DFT results

crystal	symmetry	method	remark	result
NbWGeC₃	P3m1	PET-MAD-S 1.6 (machine-learned potential)	-	shear modulus (Hill average) 73.29 GPa; Young's modulus (Hill average) 194.9 GPa; elastic constant C11 289.5 GPa; elastic constant C12 108.4 GPa; elastic constant C13 142.0 GPa; elastic constant C33 379.3 GPa
Na₂ZrAs₂	P-3m1	EV93	doubtful: the gap is so narrow that the bands may be crossed or inverted	theoretical band gap 0.1 eV
L10 manganese aluminum	-	HSE06	doubtful; without LO-TO splitting	highest zone-center phonon 267 cm-1
PbSn₃Te₃Se	Amm2	r2SCAN	-	lowest optical phonon at the zone centre (negative if imaginary) -59.56 cm⁻¹
TaNb2W2Ru	Cmmm	PBEsol	-	volume 16 Å³/atom
Bi2O2Te	I4/mmm	PBEsol	-	density of states within about 0.2 eV of the Fermi level 0.058 states/eV per atom; shear modulus (Hill average) 38.85 GPa; Young's modulus (Hill average) 100.5 GPa; elastic constant C11 146.7 GPa; elastic constant C12 75.17 GPa; elastic constant C13 49.79 GPa
Cs₂K₂BeSb₂	R-3m	PBEsol	doubtful	static dielectric constant 9
Sn₂C	Fm-3m	LDA	-	density of states within about 0.2 eV of the Fermi level 0.289 states/eV per atom; mean Fermi velocity 7.974 10⁵ m/s